RPBE at r2SCAN's lattice predicts that a Li–N defect pair (Li(i)–N(O)) in alpha-quartz O2Si (C1-symmetric defect with net charge +1) has a mean separation of the defect's nitrogen atom from 2 neighbouring silicon atoms of 1.729 Å.
r2SCAN predicts that a N–Sb defect pair (N(i)–Sb(Si)) in Si-I (charge state 0, Cs symmetry) has an average distance between the defect N and its 2 neighbouring Si atoms in a supercell of 64 lattice sites sampled at a single k-point of 1.720 Å and a net integrated spin magnetization of 0 μ_B.